DFT results

1. BaMg₄Sn₂ (No. 136): r2SCAN theoretical band gap 0.0 eV
2. BaSn₂As₂ (No. 166): HSE06 theoretical band gap 0.0 eV
3. Cs₂SbCl₇ (No. 225): HSE06 theoretical band gap 1.4 eV
4. Ca(OH)F (No. 31): HSE06 theoretical band gap 6.9 eV
5. AgHfO(AsO₄) (No. 15): HSE06 theoretical band gap 3.7 eV
6. Rb₅PSe₄F₂ (No. 38): r2SCAN+rVV10 theoretical band gap 2.0 eV
7. CaNiPd₃O₈ (No. 166): HSE06 theoretical band gap 2.9 eV
8. Ba5P9 (Fdd2): HSE06 theoretical band gap 0.0 eV